Calculated properties

Compound & Space group & Method & 400–700 nm absorption cross section per volume of a sphere in water in the small-particle limit [μm²/μm³] & 700–1350 nm absorption cross section per volume of a sphere in water in the small-particle limit [μm²/μm³] \\
\hline
SrMg$_{2}$ZnGe & I4mm & r2SCAN & 17 & 5.9 \\
ordered Hf$_{0.25}$Ti$_{0.75}$ & P6$_{3}$/mmc & r2SCAN & 13 & 3.8 \\
Ca8Au2In & C2/m & r2SCAN & 45 & 5.8 \\
MgPt$_{9}$Zn$_{2}$ & P4/mmm & r2SCAN & 14 & 3.8 \\
TaNi$_{6}$Zn & P$\bar{6}$m2 & r2SCAN & 12 & 3.4 \\
Sr$_{2}$RhPtAl$_{4}$ & Amm2 & r2SCAN & 29 & 6.6 \\
NiInSb & F-43m & r2SCAN & 13 & 4.5 \\
Ti$_{5}$Ir$_{4}$Ga & P4/mmm & r2SCAN & 12 & 5.8 \\